First-principles data

Task: estimate the transition-state theory on r2SCAN+rVV10 result for tetrakis(dimethylamido)hafnium adsorbed on a full inhibitor layer of C6H6 (bound by C6H6 → C6H6*; 2.5 per nm²) on clean ruthenium (0001) surface (1.57 nm² cell, gas at 10 Pa) (remark: not checked against measurements; with estimated vibrations).
Answer: lg θ_eq for molecular adsorption at 250 °C, with no reactions considered -7.9

Task: estimate the r2SCAN with semicore states result for an In atom (bonded to 6 O at 2.10 to 2.38 Å) in amorphous InGaZnO4 of low density (5.24 g/cm³) (defect-free, quenched sample 5) (remark: such values missed their lab check, which had only other elements; a learned potential made the glass; the sign means little, as η is near 1).
Answer: indium-115 quadrupolar coupling C_Q -204 MHz

Q: What does B2GP-PLYP-D3(BJ)//ωB97X-D3(BJ) give for gaseous FeH(CO)3⁺ (triplet, cation of: tricarbonylhydridoiron) (remark: the singlet is spin-contaminated, so the true gap is probably about twice this)?
A: The singlet–triplet electronic energy gap (E_S − E_T) is 0.55 eV.

Q: What does DFT (r2SCAN) give for an O atom (bonded to 3 In at 2.07 to 2.13 Å) in amorphous indium-gallium oxide (3:1 In:Ga) (defect-free, quenched sample 2) (remark: such values missed their lab check; a learned potential made the glass)?
A: The C_Q(¹⁷O) is 5.97 MHz and the asymmetry η_Q of the quadrupole coupling tensor is 0.40.

Task: estimate the HSE06 ΔSCF on r2SCAN+rVV10 geometries result for a surface Ge atom (bonded to 2 Si and Ge, and to Si of the adsorbate; 0.5 Å below the adsorbate-free surface's top heavy atom) beside reacted SiH2I2 (split into H2ISi (on Ge and Si) and I (on Si)) on bare Si0.5Ge0.5(100) in the p(2×2) buckled-dimer reconstruction (coverage 0.82 per nm²) (remark: its lab check passed, but had no case like this; one random arrangement of the alloy; a 3p hole stands in for the 3d one; other products may be lower).
Answer: Ge 3d5/2 binding energy (referenced to the vacuum level of the adsorbate-free surface, calibrated to one measured line) 34.28 eV and XPS chemical shift of Ge 3d5/2 from the substrate component 0.35 eV

Q: What does r2SCAN-D4/SMD//B3LYP-D4 give for the aqueous cleavage of the Ge-O bond of Ge(OH)2F-OGe(OH)3 (a cluster model of GeO2) by HF (3 further explicit waters, etchant at 1 mol/L, an alternative to the lowest path found, associative path) (remark: this method missed its lab check)?
A: The ΔG‡(25 °C, largest rise from reactants or any earlier minimum) is 30.3 kJ mol⁻¹.

Task: estimate the DFT (r2SCAN) result for a Zn atom (bonded to 4 O; to 5 O without the defect; 3.58 Å from the defect) at interstitial H (charge +1; as a hydroxyl; nearest metals Zn at 2.4 Å, In at 2.7 Å, Ga at 2.8 Å, In at 2.8 Å and Zn at 3.0 Å) in amorphous phase of In-Ga-Zn-O with 5:1:3 cation stoichiometry (remark: not checked against measurements; a learned potential made the glass; without the cell's charged background, about 0.2 eV higher per unit of positive charge; with the core hole its sign may differ).
Answer: initial-state Zn 1s core-level shift (CLS) from the mean Zn binding energy in the defect-free film -0.07 eV and initial-state ΔBE(Zn 1s) vs. the same atom without the defect 0.11 eV

Task: estimate the DFT (r2SCAN) result for the inclusion of four cubically stacked layers on (0001) in Si (P63/mmc) (both faces together, repeated every 57 Å) (remark: not checked against measurements; a shift away from the gap comes only from the repetition).
Answer: calculated band gap reduction -0.025 eV, VBM shift relative to the perfect crystal -0.022 eV and conduction-band-edge shift with respect to the defect-free crystal, ΔE_CBM 0.003 eV

Task: estimate the TASK result for an As dangling bond (backed by two Ga and one In) near the interface of Al2O3 on In0.5Ga0.5As(110) (1.0 Å into the In0.5Ga0.5As from interface 2, the lower (110) face of In0.5Ga0.5As against Al2O3) (remark: one site in one model; shallow levels aren't counted).
Answer: thermodynamically stable charge state for all Fermi levels in the In0.5Ga0.5As gap -1 e

Task: estimate the hybrid DFT (HSE06) result for wurtzite GaN co-doped with Be (16.7% of cation sites) and Ti (16.7% of cation sites) (stress-free, one quasi-random Ga32Be8Ti8N48 cell) (remark: this method missed its lab check).
Answer: calculated energy gap (counting any defect levels) 2.9 eV

Q: What does one-shot HSE06 on r2SCAN+rVV10 orbitals and geometries give for a nonpolar o-phase (Pbcn) ZrO2 (111) film with 5 layers of metal ions and vacuum on both sides (indexed on a 5.0 × 5.6 × 5.2 Å cell, with 1 HF taken up on each face per 48 Å² cell) (remark: not checked against measurements)?
A: The E(parent bulk) − E(monoclinic P21/c bulk) is 108.6 meV per cation.

Task: estimate the r2SCAN on HSE06 geometries result for a pair made of a substitutional nitrogen impurity at the oxygen site and an interstitial hydrogen atom in baddeleyite-type HfO2 (charge +1, spin 1/2, on the O site with 3 Hf at a mean 2.08 Å, about C1 symmetry, nucleus: O with 4 Hf at 2.15 to 2.29 Å, 2.57 Å from the atom with the most spin) (remark: this charge is never the stable one; in a test radical the isotropic part was over 25% off the all-electron value).
Answer: ¹⁷O hyperfine coupling (A_xx + A_yy + A_zz)/3 -9.74 MHz and anisotropic part b of the ¹⁷O hyperfine interaction (A∥ = a_iso + 2b) -6.87 MHz

Task: estimate the DFT (r2SCAN) result for an O atom (bonded to 4 Ga; to 3 Ga without the defect; 2.99 Å from the defect) at an O vacancy (charge 0; the missing O was bonded to 3 Ga; nearest metals Ga at 1.4 Å, Ga at 1.5 Å, Ga at 2.3 Å, Ga at 3.2 Å and Ga at 3.6 Å) in amorphous Ga2O3 (remark: such values missed their lab check; a learned potential made the glass).
Answer: C_Q(¹⁷O) -3.15 MHz and asymmetry η_Q of the quadrupole coupling tensor 0.15

Q: What does transition-state theory on CCSD(T)//PBE0-D3(BJ) give for the gas-phase reaction P(NEt2)3 → P(NHEt)(NEt2)2 + C2H4 (remark: not checked against measurements)?
A: The log10 of the high-pressure-limit rate constant in s⁻¹ at 200 °C is -18.4, the log10 of the high-pressure-limit rate constant in s⁻¹ at 300 °C is -12.8 and the log10 of the high-pressure-limit rate constant in s⁻¹ at 400 °C is -8.9.

Task: estimate the r2SCAN on r2SCAN+rVV10 geometries result for intact adsorbed AlCl3 on α-cristobalite SiO2(101) with 2.4 OSiMe3 and 2.4 OH per nm² (coverage 0.61 per nm²) (remark: one of several forms of this termination).
Answer: vacuum-level shift upon adsorption (vs. the adsorbate-free surface) 0.57 eV

Q: What does rev-vdW-DF2//PBE0-D3(BJ) give for the gas-phase reaction Co(EtCp)2 → Co(EtCp)(CH3) + cyclo[C(CH2)CHCHCHCH] (remark: the same calculation in ωB97M-V missed its lab check on main-group barriers; the saddle lies below the separated products; a ground state's spin is unsure; a bond opens before this saddle, over an unknown barrier; the products need a change of spin)?
A: The single-step activation enthalpy at 298 K is 232.4 kJ mol⁻¹.